Simulation summary

DFT-r2SCAN gives the recoil ejection of Cl from the surface of H-terminated Si(111) (one H per surface Si) after addition of 2.6 HCl per nm² (Cl knocked outward at 0° to the surface normal, no atom higher, 1 Cl-Si bond to the substrate, 1.15 nm² supercell at 0 K) a d(Cl–Si) for the bond to the surface before the kick of 2.05 Å and a Bader effective charge of the struck chlorine atom before momentum transfer of -0.73 e. DFT-r2SCAN gives the recoil ejection of Cl from the surface of slab of Si0.5Ge0.5(100)-(2×1) with each dimer atom capped by a single H and HCl subsequently added at an areal density of 1.6 nm⁻² (Cl knocked outward at 0° to the surface normal, no atom higher, 1 Cl-Si bond to the substrate, 1.22 nm² supercell at 0 K) a d(Cl–Si) for the bond to the surface before the kick of 2.07 Å and a Bader effective charge of the struck chlorine atom before momentum transfer of -0.76 e.